Calculated properties

the platinum copper silicide Pt₂CuSi (space group P4/mmm) was studied in r²SCAN, where its density ρ equals 14.58 g/cm³, its ⟨d_NN⟩ equals 2.574 Å, its a-axis length equals 2.858 Å, its c equals 6.715 Å and its avg. NN distance at the Pt site (13 neighbors) equals 2.729 Å.
Within r²SCAN, Ag₃NbS₂SeTe (space group Cm) is found to have a density ρ of 4.875 g/cm³, a ⟨d_NN⟩ of 2.472 Å, an a-axis length of 8.413 Å, a unit-cell edge length b of 9.037 Å, a c of 6.166 Å and an angle between the a and c axes of the conventional cell of 93.01 °.